Computed values

1. diamond cubic Si (space group Fd-3m), Mg on Si's site, charge -1, spin 1/2, about C3v symmetry, nucleus: Si with 4 Si at 2.35 to 2.36 Å, 3.65 Å from the atom with the most spin, mean of 3 alike: hybrid DFT (HSE06) (remark: the isotropic part lacks core polarization) principal ²⁹Si hyperfine value (smallest in size) -16.0 MHz, principal ²⁹Si hyperfine value (middle in size) -16.8 MHz, principal ²⁹Si hyperfine value (largest in size) -31.2 MHz